First-principles data

With HSE06-D3(BJ)//r²SCAN+rVV10, we obtain for the reaction O-Zr(C5H5)(NMe2)2* + H2 → O-ZrH(C5H5)(NMe2)* + HNMe2 (co-reactant's ligand exchange; following O-H* + ZrCp(NMe2)3 → O-Zr(C5H5)(NMe2)2* + HNMe2; the grafted Zr is bonded to one O of the surface) on low-cristobalite SiO₂(101) carrying 4.9 single (Q³) SiOH groups per 100 Å² (simulation cell of area 1.63 nm²) (remark: not checked against measurements) an energy change on reactant adsorption (adsorbed minus separated) of -0.10 eV and a final-state energy with the by-product desorbed, referenced to the isolated reactants (best site found) of 0.83 eV.
Calculations on the etch step CF3(g) → CF3 (on the site's neighbour Si), with none of the surface's bonds parted (the first reaction of CF3• near the Si-Si back bond of (*Si)2(*SiF)SiF) on (100) silicon with a 2×1 dimer reconstruction and every dimer atom singly F-terminated (in-plane cell area of 1.18 nm²) with HSE06-D3(BJ)//r²SCAN+rVV10 with a ωB97M-V cluster correction (remark: not checked against measurements) yield an energy change on adsorption of the intact reactant (negative if bound) of -0.19 eV and a ΔE_rxn from isolated reactants to product of -0.06 eV.